First-principles data

Be2Na2AsP [Imma] by PBEsol => polycrystalline longitudinal sound velocity 5.761 km/s, isotropic aggregate VS 3.477 km/s, θD from the mean sound velocity 451.3 K
Au3Ta [P4/nmm] by r2SCAN (remark: without LO-TO splitting) => highest phonon wavenumber at q = 0 (without LO–TO splitting) 149 1/cm
In3Ru [P4_2/mnm], (110)-plane biaxial strain: -1% by PET-OMAD-S+D3(BJ) (machine-learned potential) => min. optical phonon freq. at Γ (imag. as negative) 46.13 1/cm
Sn3Pb3S2Se4 [C2], +0.5% biaxial strain in the (010) plane by r2SCAN => maximum first-shell bond length around sulfur 3.237 Å, lattice strain perpendicular to the (010) planes -0.409 %